First-principles data

Calculations on a Ga atom (bonded to 4 O; 3.88 Å from the defect) at interstitial H (charge +1; as a hydroxyl; nearest metals Ga at 2.3 Å, Zn at 2.6 Å, In at 2.6 Å, Zn at 3.1 Å and Zn at 3.4 Å) in low-density a-InGaZnO4 model with ρ = 5.24 g·cm⁻³ with HSE06 on r2SCAN geometries (remark: such values missed their lab check; a learned potential made the glass) yield a quadrupole coupling C_Q of ⁷¹Ga of -12.8 MHz.
Calculations on a Ga atom (bonded to 6 O; to 5 O without the defect; 3.87 Å from the defect) at an O vacancy holding two H (charge +2; as one H on metal and a hydroxyl; the missing O was bonded to 3 Ga; nearest metals Ga at 1.8 Å, Ga at 1.9 Å, Ga at 2.2 Å, Ga at 2.8 Å and Ga at 2.9 Å) in Ga2O3 in the amorphous phase with r²SCAN (remark: such values missed their lab check; a learned potential made the glass) yield a quadrupole coupling C_Q of ⁷¹Ga of 23.2 MHz and a field-gradient asymmetry η of 0.57.